interstitial O in amorphous In-Ga-Zn oxide (In:Ga:Zn = 4:2:3), at a site where it rests at charge 0 as a peroxide ion, with O bonded to Zn at 1.91 Å, In at 2.18 Å, and O bonded to In at 2.22 Å, In at 2.28 Å, In at 2.31 Å by r2SCAN (remark: a learned potential made the glass; not checked against measurements, and a related check on crystals missed; one site in one model) → (0/2-) defect level above the top of the valence band 0.10 eV
single gas-phase pair of neutral Sr and Au atoms, lowest electronic state found, head-on collision, by centre-of-mass energy by scalar-relativistic LDA (remark: not checked against measurements) → turning-point distance for a collision energy of 1000 eV 0.717 Å, turning-point distance for a collision energy of 3000 eV 0.523 Å
hydrogenated amorphous silicon carbonitride (SiCN:H) with 21% H (modelled as Si46N32C26H28), one Ne atom, at one cell's bottleneck, in a ring of 11 Si, 5 C and 6 N atoms, centred 1.83 Å from the nearest atom of the undisturbed glass, closest contact Ne to H 1.97 Å by r2SCAN+rVV10 (remark: not checked against measurements; the glass is a bond-switching model) → permeation energy barrier ΔE_perm (top of the easiest pathway through the glass, with the free gas as zero) 0.24 eV, activation energy for diffusion, from the most stable site to the top of the easiest path through the glass 0.39 eV, zero-point contribution to the permeation barrier 0.02 eV
rutile SnO2 (P42/mnm, #136), As replacing Sn, charge +1, no free-carrier scattering, averaged over directions by r2SCAN + T-matrix and Boltzmann transport (remark: this method missed its lab check on dopants that give free carriers; the defect's scattering is probably a little low) → κL at room temperature with 1 × 10¹⁷ defects/cm³ 47.1 W/(m·K), kL (300 K, defect conc. 1e18 cm⁻³) 47.0 W/(m·K), lattice thermal conductivity at room temperature for a defect concentration of 1 × 10¹⁹ cm⁻³ 46.3 W/(m·K), κ_latt(300 K) at a defect concentration of 1×10²⁰ cm⁻³ 40.3 W/(m·K), κL at room temperature with 1 × 10²¹ defects/cm³ 23.9 W/(m·K)
dissociation of SiH3N(C(CH3)(NCH3))(CH3)* into Me-amd* and SiH3* on the Si-terminated (011) surface of MnP-type RhSi (axes b < a < c), Me-amd: N,N'-dimethylacetamidinate by harmonic transition-state theory on optB88-vdW//rev-vdW-DF2 (remark: the same calculation in rev-vdW-DF2 missed its lab check on barriers; a lower path, on which other bonds change too, may exist; it probably has a faster way to split; only an estimate, as no saddle converged) → log10 of the rate constant of the forward reaction in s⁻¹ at 200 °C 6.8, log10 of the rate constant of the forward reaction in s⁻¹ at 300 °C 7.9, log10 of the rate constant of the forward reaction in s⁻¹ at 400 °C 8.6, log10 kb (s⁻¹ per site, unit coverages) at 300 °C -0.7, log10 γ at 300 °C, γ = reaction probability per gas-surface collision 0.0
melt-quenched amorphous InGaZnO4 (quench rate 270 K/ps), nearest metal to an H on metal at an O vacancy holding one H (charge -1; with two electrons trapped on metals) by LAK ΔSCF on r2SCAN geometries (remark: not checked against measurements; a learned potential made the glass; most sites may ionize in a larger cell; some sites aren't minima in HSE06; some sites include a lasting rearrangement of the glass; most sites are probably less stable than at charge +1) → 1-sigma scatter of the Ga 2p core-electron binding energy shift (ΔCEBE) across 13 sites where the atom concerned is gallium 0.24 eV
B-Ta2O5 (C2/c, #15), interstitial B by HSE06 (remark: a lower state may be missing; this method missed its lab check on levels) → PL band width W(300 K) for hole capture by the +2 state 0.68 eV
GeH4 over Ru(0001) partly covered by a (2×2) O adlayer of one-quarter monolayer in hcp threefold hollows, coverage 0.99 per nm², reacted: split into GeH3 (on Ru) and H (on Ru), 1 Ge-H bond opened by rev-vdW-DF2 (remark: not checked against measurements) → energy of reactive adsorption from the gas phase, negative for exothermic adsorption -1.84 eV
a rearranged form of bare β-Ga2O3(010), after adsorbing 15.3 HCl per nm², 1.37 nm² cell by rev-vdW-DF2//r2SCAN+rVV10 (remark: a rebuilt layer, which a real surface needn't reach) → vacuum level offset between the modified and unmodified surfaces (modified minus unmodified), referenced to the bulk-like region of the slab -0.45 eV
amorphous In-Ga-Zn-O (In:Ga:Zn = 10:1:1), In atom (neighbours O at 2.11, 2.11, 2.11, 2.23, 2.26 and 2.30 Å; nearest metal Ga at 3.02 Å; 5.13 Å from the defect) at an O vacancy (charge +1; the missing O was bonded to 2 In and 1 Ga; nearest metals Ga at 2.0 Å, In at 2.3 Å, In at 2.7 Å, Zn at 3.6 Å and Ga at 3.8 Å) by HSE06 on r2SCAN geometries (remark: not checked against measurements; a learned potential made the glass; this method's Ga and In couplings were 30 to 70% too small in two measured radicals; the isotropic part lacks core polarization; this form is never the stable one in HSE06) → A_iso(¹¹⁵In) 59.5 MHz, A_min(¹¹⁵In) (hyperfine principal value of smallest magnitude) 56.4 MHz, second-strongest principal hyperfine coupling to the indium-115 nucleus 56.6 MHz, ¹¹⁵In A-tensor principal value (largest by absolute value) 65.5 MHz
monoclinic (P21/c) ZrO2 where Y and Ce occupy 12.5% and 6.25% of the cation sites and compensating vacancies occupy 3.12% of the O sites, stress-free, one quasi-random Zr26Y4Ce2O62 cell by r2SCAN+rVV10 → density 5.721 g/cm³, effective infrared-active mode frequency 327 cm⁻¹
BH3 on the 2×1 reconstructed Si(100) surface terminated by one H per dimer atom, coverage 0.85 per nm², intact by r2SCAN+rVV10 (remark: not checked against measurements; counts from the monomer, though the vapour can be largely dimers) → E_ads (negative for stable adsorption) -0.86 eV
hexagonal ZrB2 (P6/mmm, #191), Mo interstitial migration by HSE06 on r2SCAN geometries (remark: not checked against measurements; a hybrid on so coarse a k-mesh is unreliable in a metal) → migration energy in the (001) plane 1.72 eV
rutile (TiO2), missing Ti atom, charge 0, spin 1, about C1 symmetry, nucleus: O with 1 O at 1.21 Å and 2 Ti at 2.41 to 2.61 Å, 1.21 Å from the atom with the most spin by PBEsol on HSE06 geometries (remark: the state is in doubt) → Fermi contact hyperfine coupling a_iso of ¹⁷O -14.4 MHz, ¹⁷O anisotropic hfi parameter (A∥ − a)/2 35.6 MHz, ¹⁷O CQ -9.58 MHz, ∫(ρ↑ − ρ↓) dV over the atom's Voronoi cell 0.800 electrons
hydroxylated α-phase Al2O3(0001) with 15.3 bridging OH per nm², after replacing 0.7 OH per nm² with Cl, 1.37 nm² cell by r2SCAN+rVV10 → mean net atomic charge (Bader) before modification, surface Al that gains 1 added Cl neighbors 2.60 e, post-modification mean Bader charge of surface Al bound to 1 added Cl 2.58 e, mean Al–O back-bond length before modification, for back bonds that stay intact, surface Al bonded to 1 of the added Cl 1.889 Å, mean Al–O back-bond length after modification, intact back bonds of surface Al bonded to 1 added Cl 1.876 Å
HfZrO4 (Pc), interstitial O, polar orthorhombic phase, Hf and Zr in alternate (001) planes, charge +1, spin 1/2, about C1 symmetry, nucleus: Zr with 7 O at 2.03 to 2.28 Å, 4.57 Å from the atom with the most spin by PBEsol on HSE06 geometries (remark: this charge is never the stable one; the isotropic part lacks core polarization) → b(⁹¹Zr) (axial hf coupling, A∥ = a + 2b) -1.04 MHz